Calculated properties

monoclinic NdFeC2 (No. 9) was studied in DFT (r2SCAN) (remark: 4f moments left out), where its net moment equals 0.00 μB per atom. Within DFT (r2SCAN), triclinic RbN (No. 2) is found to have a net moment of 0.00 μB per atom. triclinic CoGeMo2Se6 (No. 1) was studied in r²SCAN+rVV10, where its net moment equals 0.00 μB per atom. tetragonal BaCuMgAlSe4 (No. 82) was studied in r²SCAN+rVV10, where its net moment equals 0.00 μB per atom. Within DFT (r2SCAN), tetragonal PdSc2O4 (No. 139) is found to have a net moment of 0.00 μB per atom. orthorhombic CuMnSbO4F2 (No. 33) was studied in r²SCAN+U, where its net moment equals 0.00 μB per atom. Within DFT (r2SCAN), rhombohedral MnAl3Ge (No. 166) is found to have a net moment of 0.00 μB per atom. Within DFT (r2SCAN), YMn2Si2 (I4/mmm) is found to have a net moment of 0.00 μB per atom. monoclinic AlSnAsO4 (No. 11) was studied in r²SCAN+rVV10, where its net moment equals 0.00 μB per atom. Within DFT (r2SCAN), tetragonal MgMoO (No. 129) is found to have a net moment of 0.00 μB per atom. Within r²SCAN+rVV10, monoclinic Mg2Cd3S5 (No. 5) is found to have a net moment of 0.00 μB per atom. Within r²SCAN+rVV10, orthorhombic LaAgMgSe3 (No. 62) is found to have a net moment of 0.00 μB per atom. monoclinic GaAl2MoTe6 (No. 13) was studied in r²SCAN+rVV10 (remark: the magnetic order is undecided), where its net moment equals 0.00 μB per atom. cubic RbNa3TiS4 (No. 215) was studied in HSEsol, where its net moment equals 0.00 μB per atom. Within DFT (PBEsol), Ba4Tc3O12 (R-3m) is found to have a net moment of 0.01 μB per atom. Within DFT (r2SCAN), tetragonal LaTa4N4 (No. 87) is found to have a net moment of 0.00 μB per atom.